ordered Cd₀.₄Hg₀.₆S (space group R3m), +2.4% uniaxial strain along [1-100], other dimensions held by hybrid DFT (HSE06) -> mean distance to the nearest neighbour 2.578 Å, shortest distance from Hg to its first shell of neighbours 2.585 Å, longest distance from Hg to its first shell of neighbours 2.588 Å
Ga₂In (space group I4/mmm), +3% uniaxial strain along [100], other dimensions held by DFT (r2SCAN) -> mean distance to the nearest neighbour 2.968 Å, shortest distance from In to its first shell of neighbours 3.141 Å, longest distance from In to its first shell of neighbours 3.235 Å
SnTi₂S₃Se₃ (space group P3m1), -1.5% uniaxial strain along [1-100], other dimensions held by r2SCAN+rVV10 -> mean distance to the nearest neighbour 2.514 Å, shortest distance from Se to its first shell of neighbours 2.542 Å, longest distance from Se to its first shell of neighbours 2.582 Å
Al₄PtNiCo₄Ir₂Ti₄ (space group I-42m), +2% uniaxial strain along [001], other dimensions held by DFT (r2SCAN) -> mean distance to the nearest neighbour 2.585 Å, shortest distance from Ni to its first shell of neighbours 2.570 Å, longest distance from Ni to its first shell of neighbours 2.577 Å
Ni₆Pd (space group R-3m), on the lattice of FeNi6 by DFT (r2SCAN) -> mean distance to the nearest neighbour 2.424 Å, mean distance from the Pd site to its 12 nearest neighbours 2.546 Å
BaNiPb2 (space group Cmcm), +1% uniaxial strain along [100], other dimensions held by DFT (r2SCAN) -> mean distance to the nearest neighbour 2.874 Å, shortest distance from Ba to its first shell of neighbours 3.634 Å, longest distance from Ba to its first shell of neighbours 3.901 Å
MoV₂Si₂ (space group P4/mbm), on the lattice of Ta2MoSi2 by DFT (r2SCAN) -> mean distance to the nearest neighbour 2.522 Å, mean distance from the V site to its 6 nearest neighbours 2.621 Å
Cu₂MoTi₃ (space group P-3m1), on the lattice of Ti3MoAl2 by DFT (r2SCAN) -> mean distance to the nearest neighbour 2.714 Å, mean distance from the Cu site to its 14 nearest neighbours 2.938 Å
MnFe4Co2Pt (space group I4/mmm), on the lattice of MnFe4Co2Ni by DFT (PBEsol) -> mean distance to the nearest neighbour 2.428 Å, mean distance from the Pt site to its 8 nearest neighbours 2.428 Å
AlSiO3 (space group P-31m), +2% uniaxial strain along [1-100], other dimensions held by hybrid DFT (HSE06) -> mean distance to the nearest neighbour 1.711 Å, shortest distance from Si to its first shell of neighbours 1.662 Å, longest distance from Si to its first shell of neighbours 1.668 Å
CoFeSi (space group P3m1), +2% biaxial strain in the (11-20) plane, other dimensions held by DFT (PBEsol) -> mean distance to the nearest neighbour 2.381 Å, shortest distance from Co to its first shell of neighbours 2.357 Å, longest distance from Co to its first shell of neighbours 2.910 Å
In3Al5P6As2 (space group R3m), on the lattice of In3Ga5P6As2 by DFT (PBEsol) -> mean distance to the nearest neighbour 2.427 Å, mean distance from the Al site to its 4 nearest neighbours 2.418 Å
CrSbBi (space group C2/m), on the lattice of MoSbBi by r2SCAN+rVV10 -> mean distance to the nearest neighbour 2.781 Å, mean distance from the Cr site to its 13 nearest neighbours 2.859 Å
NiCoGeSi (space group Pm), +1% biaxial strain in the (001) plane, other dimensions held by DFT (r2SCAN) -> mean distance to the nearest neighbour 2.294 Å, shortest distance from Si to its first shell of neighbours 2.252 Å, longest distance from Si to its first shell of neighbours 2.391 Å
SnPd₂La₂ (space group P4/mbm), on the lattice of U2Pd2Sn by DFT (PBEsol) -> mean distance to the nearest neighbour 2.788 Å, mean distance from the La site to its 6 nearest neighbours 2.923 Å
RhAsS (space group Pmn21), on the lattice of CoAsS by DFT (r2SCAN) -> mean distance to the nearest neighbour 2.231 Å, mean distance from the Rh site to its 6 nearest neighbours 2.314 Å
PtCaGe₂ (space group R-3m), on the lattice of BaPtGe2 by DFT (r2SCAN) -> mean distance to the nearest neighbour 2.776 Å, mean distance from the Ca site to its 6 nearest neighbours 3.262 Å
Pd₂Ge (space group P4/nmm), +2.4% biaxial strain in the (001) plane, other dimensions held by DFT (r2SCAN) -> mean distance to the nearest neighbour 2.466 Å, shortest distance from Pd to its first shell of neighbours 2.425 Å, longest distance from Pd to its first shell of neighbours 3.054 Å
TiPtSe4 (space group P-3m1), on the lattice of TiPtS4 by r2SCAN+D3(BJ) -> mean distance to the nearest neighbour 2.488 Å, mean distance from the Se site to its 3 nearest neighbours 2.489 Å
Cd2FeHgTe4 (space group Pmm2), +2.25% uniaxial strain along [010], other dimensions held by hybrid DFT (HSE06) -> mean distance to the nearest neighbour 2.788 Å, shortest distance from Hg to its first shell of neighbours 2.850 Å, longest distance from Hg to its first shell of neighbours 2.867 Å
ThSeF₂ (space group Pmmn), on the lattice of ThSF2 by DFT (r2SCAN) -> mean distance to the nearest neighbour 2.530 Å, mean distance from the Se site to its 16 nearest neighbours 3.194 Å
Y₂Sr₂O₂S₃ (space group C2/m), on the lattice of Sr2Bi2O2S3 by DFT (r2SCAN) -> mean distance to the nearest neighbour 2.396 Å, mean distance from the Y site to its first shell of neighbours 2.062 Å
SnCd₂S₂Te (space group I4/mmm), on the lattice of Pb2SnS2Te by DFT (r2SCAN) -> mean distance to the nearest neighbour 2.782 Å, mean distance from the Cd site to its 6 nearest neighbours 3.039 Å
Au₂BeF₄ (space group I-42m), on the lattice of BeAg2F4 by DFT (r2SCAN) -> mean distance to the nearest neighbour 1.789 Å, mean distance from the Au site to its 4 nearest neighbours 2.394 Å
MgAuSb (space group F-43m), +2% biaxial strain in the (001) plane, other dimensions held by DFT (r2SCAN) -> mean distance to the nearest neighbour 2.840 Å, shortest distance from Au to its first shell of neighbours 2.840 Å, longest distance from Au to its first shell of neighbours 2.840 Å
Ti₄B₂SnPb (space group P2/m), on the lattice of Ti4C2SnPb by DFT (r2SCAN) -> mean distance to the nearest neighbour 2.373 Å, mean distance from the B site to its 6 nearest neighbours 2.178 Å
Fe₃Mn₈Nb (space group P3m1), on the lattice of NbMn8Ru3 by DFT (PBEsol) (remark: doubtful) -> mean distance to the nearest neighbour 2.377 Å, mean distance from the Fe site to its 16 nearest neighbours 2.729 Å
Al₂Sc₂B₃N₇ (space group Imm2), on the lattice of Ga2Al2B3N7 by DFT (r2SCAN) -> mean distance to the nearest neighbour 1.732 Å, mean distance from the Sc site to its 4 nearest neighbours 1.985 Å
Ru6Cu2IrCo6 (space group Cm), +1.6% uniaxial strain along [001], other dimensions held by DFT (r2SCAN) (remark: not the ground state) -> mean distance to the nearest neighbour 2.593 Å, shortest distance from Co to its first shell of neighbours 2.570 Å, longest distance from Co to its first shell of neighbours 2.659 Å
Mg4SnSe5 (space group R-3m), +3.38% shear strain between [0001] and [11-20] by DFT (r2SCAN) -> mean distance to the nearest neighbour 2.732 Å, shortest distance from Sn to its first shell of neighbours 2.950 Å, longest distance from Sn to its first shell of neighbours 3.019 Å
CoMn₅ (space group P-62m), +3% shear strain between [0001] and [11-20] by DFT (r2SCAN) -> mean distance to the nearest neighbour 2.388 Å, shortest distance from Co to its first shell of neighbours 2.389 Å, longest distance from Co to its first shell of neighbours 2.462 Å
moganite (SiO₂), +3% shear strain between [010] and [001] by DFT (r2SCAN) -> mean distance to the nearest neighbour 1.612 Å, shortest distance from Si to its first shell of neighbours 1.610 Å, longest distance from Si to its first shell of neighbours 1.622 Å